## ZnAl₇ (P4/mmm, tetragonal)
PET-OMAD-S (machine-learned potential) results
modulus of rigidity (Hill average): 33.58 GPa
Young's modulus (Voigt–Reuss–Hill average): 87.80 GPa
C11: 123.2 GPa
C12: 48.71 GPa
C13: 56.28 GPa
C33: 114.8 GPa

## MnFeNi6 (P4/mmm)
PET-OMat-S (machine-learned potential) results
modulus of rigidity (Hill average): 93.01 GPa
Young's modulus (Voigt–Reuss–Hill average): 236.4 GPa
C11: 244.6 GPa
C12: 134.8 GPa
C13: 136.1 GPa
C33: 245.0 GPa

## Na₂TaNbO₆ (P4/mmm, tetragonal)
SevenNet-l3i5 (machine-learned potential) results
modulus of rigidity (Hill average): 98.70 GPa
Young's modulus (Voigt–Reuss–Hill average): 251.8 GPa
C11: 416.1 GPa
C12: 72.56 GPa
C13: 72.02 GPa
C33: 415.8 GPa

## Cd₃S₂Se (C2, monoclinic)
MACE-MPA-0+D3(BJ) (machine-learned potential) results
remark: doubtful
modulus of rigidity (Hill average): 32.26 GPa
Young's modulus (Voigt–Reuss–Hill average): 84.77 GPa
Poisson's ratio from the Hill-averaged bulk and shear moduli: 0.314
longitudinal wave speed cL in a polycrystal: 4.323 km/s
isotropic aggregate VS: 2.252 km/s
Debye temperature ΘD from the average sound velocity: 272.4 K

## Li₆Mg₅Al (P3m1, trigonal)
PET-MAD-S 1.6 (machine-learned potential) results
modulus of rigidity (Hill average): 14.19 GPa
Young's modulus (Voigt–Reuss–Hill average): 36.69 GPa
C11: 59.33 GPa
C12: 17.48 GPa
C13: 11.47 GPa
C33: 65.95 GPa

## InSc₂N₃ (P3̄m1, trigonal), at the lattice parameters of YSc₂N₃
PBE results
modulus of rigidity (Hill average): 93.42 GPa
Young's modulus (Voigt–Reuss–Hill average): 232.3 GPa
C11: 324.4 GPa
C12: 82.56 GPa
C13: 54.56 GPa

## Ta₆VSiC₄ (P6̄m2, hexagonal)
PET-OMat-S (machine-learned potential) results
modulus of rigidity (Hill average): 93.83 GPa
Young's modulus (Voigt–Reuss–Hill average): 248.9 GPa
C11: 375.7 GPa
C12: 181.5 GPa
C13: 162.9 GPa
C33: 386.8 GPa

## InBSb₂ (R3m, rhombohedral)
PET-OMAD-S (machine-learned potential) results
modulus of rigidity (Hill average): 22.60 GPa
Young's modulus (Voigt–Reuss–Hill average): 59.74 GPa
C11: 71.88 GPa
C12: 33.01 GPa
C13: 48.39 GPa
C33: 131.4 GPa